Computed values

Crystal  Symmetry  System  Theory  Remark  Energy of substitution [eV]
Ca2Al2Se5  P-3m1  In substitutional on Al, 1 in 8  rev-vdW-DF2  -  0.8
Cu3Au-type Pt3Sn  -  W substitutional on Sn, 1 in 8  mBEEF  doubtful: it includes the strain energy of another functional's geometry  1.1
dimagnesium silicate (Mg2SiO4)  P-3m1  Fe substitutional on Si, 1 in 6  GGA-PBEsol  -  6.2
Sc5S6  C2/m  In substitutional on Sc (site 3 of 3), 1 in 15  PET-OMAD-S (machine-learned potential)  -  4.3
Cd8SeTe7  P3m1  Cl substituting for Se, 1 in 4  GGA-PBEsol  doubtful  0.3
K2NiF4-type Ca2SiO4  I4/mmm  H substituting for O (next to 2 Si), 1 in 20  HSE06  -  6.9
rutile germanium(IV) oxide  P42/mnm  Sn substitutional on Ge, 1 in 16  r²SCAN+D3(BJ)  -  0.4
NbPtSi  Pnma  Zn substitutional on Pt, 1 in 8  AM05  doubtful: it includes the strain energy of another functional's geometry  1.4
Nb2PtNi  P4/mmm  Pd substitutional on Ni, 1 in 8  r²SCAN  -  -0.3
Cu2In  Fd-3m  Ga substituting for In, 1 in 8  vdW-DF-cx  doubtful: it includes the strain energy of another functional's geometry  0.1
TiSiC2  Pmc21  vanadium substitutional on Ti, 1 in 8  MACE-MPA-0 (machine-learned potential)  -  0.7
AgGaTe2  I-42d  Al substituting for Ag, 1 in 8  r²SCAN+rVV10  doubtful  1.3
Co3Si  I4/mcm  Zn substituting for Si, 1 in 8  GGA-PBEsol  -  2.2
In3Ga2As2Sb3  F222  Zn substituting for In (next to 4 As), 1 in 9  r²SCAN  -  0.6
WMo3Se6Te2  Cm  P substituting for Se (site 6 of 6), 1 in 12  rVV10  -  0.9
tetragonal lead(II) titanate  -  P substitutional on Pb, 1 in 8  GGA-PBEsol  doubtful  1.1